First-principles data

| Formula | Symmetry | Theory | Softest optical mode frequency at q = 0 (negative if unstable) [cm⁻¹] |
|---|---|---|---|
| Ag2Se2SnTe | Cmc21, no. 36 | PET-OMAD-S (machine-learned potential) | 22.62 |
| Ag4BaZn4 | I4/m, no. 87 | PET-MAD-S 1.6 (machine-learned potential) | 25.05 |
| zinc silicate (Zn2SiO4) | I-42m, no. 121 | rigid-ion Morse (force field) | 190.8 |
| HfTi2C | Cmmm | DFT (PBEsol) | 145.5 |
| Ca5LaN4 | C2/m, no. 12 | PET-OMat-S (machine-learned potential) | 80.14 |
| NbNi8 | I4/mmm, no. 139 | MACE-MPA-0 (machine-learned potential) | 141.1 |
| Cs2F6Fe | P-3m1, no. 164 | DFT (PBEsol) | -211.8 |
| Al2Co3Cu2 | R3m, no. 160 | EAM (force field) | 46.74 |
| C4MoNb2W | P3m1, no. 156 | PET-OMat-S (machine-learned potential) | 101.0 |
| AuLa2Rh2 | P4/mbm, no. 127 | SevenNet-l3i5 (machine-learned potential) | 49.16 |
| AgIn3La2 | P3m1, no. 156 | PET-OMAD-S (machine-learned potential) | 75.69 |
| Sc6SiZn5 | Cmmm, no. 65 | DFT (PBEsol) | 53.82 |